Calculated properties

Crystal; experiment; Functional; Remark; n-type Schottky barrier [eV]; p-type Schottky barrier [eV]
cubic TiNiSn(110) with a L21 Co2FeAl(110) overlayer; -; r2SCAN+rVV10 with HSE06 band edges; this method failed a lab check: a barrier's change between two metals on one substrate; 0.173; 0.422
Fm-3m Au(110) on F-43m InP(110); Au on InP: Schottky barrier for electrons 0.52 eV (300 K), Schottky barrier for holes 0.77 eV; r2SCAN+rVV10 with HSE06 band edges; this method failed a lab check: a barrier's change between two metals on one substrate; 0.387; 0.995